[harmonic transition-state theory on rev-vdW-DF2] the reaction CH3OH* → CH3O* + H* on Ru(0001) precovered with 1.9 chd per nm², 1.59 nm² cell, chd: 1,3-cyclohexadiene (remark: this method missed its lab check on clean surfaces' barriers): base-10 logarithm of the forward reaction rate constant in s⁻¹ at 200 °C = 8.3, base-10 logarithm of the forward reaction rate constant in s⁻¹ at 300 °C = 9.1, base-10 logarithm of the forward reaction rate constant in s⁻¹ at 400 °C = 9.7, 300 °C reverse rate constant per site at unit coverages, log10(k/s⁻¹) = 3.6
[harmonic transition-state theory on RPBE//rev-vdW-DF2] AlH(CH3)2F(a) → Al(CH3)2F(a) + H(a) on RuAl(110)-Al/Ru (remark: the saddle has no imaginary mode on a rigid slab; the saddle is mainly another motion than the bond's breaking): base-10 logarithm of the forward reaction rate constant in s⁻¹ at 200 °C = 12.4, base-10 logarithm of the forward reaction rate constant in s⁻¹ at 300 °C = 12.4, base-10 logarithm of the forward reaction rate constant in s⁻¹ at 400 °C = 12.4, 300 °C reverse rate constant per site at unit coverages, log10(k/s⁻¹) = 6.7
[harmonic transition-state theory on optB88-vdW//rev-vdW-DF2] the reaction CHCC(O)CHCHCC* → CCCHCHCO* + CHC* on Rh(100) (remark: the same calculation in rev-vdW-DF2 missed its lab check on barriers): base-10 logarithm of the forward reaction rate constant in s⁻¹ at 200 °C = 5.4, base-10 logarithm of the forward reaction rate constant in s⁻¹ at 300 °C = 6.8, base-10 logarithm of the forward reaction rate constant in s⁻¹ at 400 °C = 7.8, 300 °C reverse rate constant per site at unit coverages, log10(k/s⁻¹) = 1.4
[harmonic transition-state theory on optB88-vdW//rev-vdW-DF2] reaction SiH3CH3* → CH3* + SiH3* on Si-terminated MnP-type RhSi(011) (axes b < a < c) precovered with 8.8 Cl per nm², 1.58 nm² cell (remark: the same calculation in rev-vdW-DF2 missed its lab check on clean surfaces' barriers; a pose with a barely broken bond is lower; an adsorbed state may be short-lived; the saddle has no imaginary mode on a rigid slab): base-10 logarithm of the forward reaction rate constant in s⁻¹ at 200 °C = -1.0, base-10 logarithm of the forward reaction rate constant in s⁻¹ at 300 °C = 0.8, base-10 logarithm of the forward reaction rate constant in s⁻¹ at 400 °C = 2.2
[harmonic transition-state theory on RPBE//rev-vdW-DF2] Ir(CH2CHCH2)(CO)3* → Ir(CH2CHCH2)(CO)2* + CO* on CH2CHCH2/Ir(211) (CH2CHCH2 precoverage = 2.2 nm⁻²), 1.82 nm² cell (remark: it may split as it lands; may be too fast, as any rise to the separated fragments isn't counted): base-10 logarithm of the forward reaction rate constant in s⁻¹ at 200 °C = 4.2, base-10 logarithm of the forward reaction rate constant in s⁻¹ at 300 °C = 5.4, base-10 logarithm of the forward reaction rate constant in s⁻¹ at 400 °C = 6.3
[harmonic transition-state theory on r2SCAN+rVV10//rev-vdW-DF2] breakdown of COOH already adsorbed on Hf/N-terminated HfN(100) into CO* and OH* (remark: the same calculation in rev-vdW-DF2 missed its lab check on barriers): base-10 logarithm of the forward reaction rate constant in s⁻¹ at 200 °C = 8.6, base-10 logarithm of the forward reaction rate constant in s⁻¹ at 300 °C = 9.3, base-10 logarithm of the forward reaction rate constant in s⁻¹ at 400 °C = 9.8, 300 °C reverse rate constant per site at unit coverages, log10(k/s⁻¹) = 0.3
[harmonic transition-state theory on rev-vdW-DF2] the reaction BH2OC(CH3)(CHC(CH3)(O))* → acac* + BH2* on Mo(111), acac: acetylacetonate (remark: this method missed its lab check on barriers; a lower, chelated state may have been missed): base-10 logarithm of the forward reaction rate constant in s⁻¹ at 200 °C = 9.8, base-10 logarithm of the forward reaction rate constant in s⁻¹ at 300 °C = 10.3, base-10 logarithm of the forward reaction rate constant in s⁻¹ at 400 °C = 10.7
[harmonic transition-state theory on rev-vdW-DF2] the reaction AlH(CH3)2* → Al(CH3)2* + H* on Al-terminated Ni2Al3(10-11) (remark: this method missed its lab check on barriers): base-10 logarithm of the forward reaction rate constant in s⁻¹ at 200 °C = 6.3, base-10 logarithm of the forward reaction rate constant in s⁻¹ at 300 °C = 7.3, base-10 logarithm of the forward reaction rate constant in s⁻¹ at 400 °C = 8.0, 300 °C reverse rate constant per site at unit coverages, log10(k/s⁻¹) = 8.0, log10 of the reactive sticking coefficient at 300 °C = 0.0